DFT results

diamond cubic Si (Fd-3m, No. 227), Ca_i defect, overall spin moment 0 μB when the defect charge is +2, 1 μB when it is +1 | DD-r2SCAN (remark: such values missed their lab check) | ΔE_rel at q = +2, initial geometry q = +1 0.03 eV | Huang–Rhys factor in charge state +2, starting from the geometry of charge state +1 0.85 | 1D effective phonon energy ħΩ, charge +2, +2/+1 CCD 31 meV | ΔE_rel at q = +1, initial geometry q = +2 0.02 eV | Huang–Rhys factor in charge state +1, starting from the geometry of charge state +2 0.77 | 1D effective phonon energy ħΩ, charge +1, +2/+1 CCD 29 meV
AlSb (F-43m, No. 216), As_Al defect | r2SCAN+rVV10 with HSE06 band edges | lowest stable defect charge state 0.00 e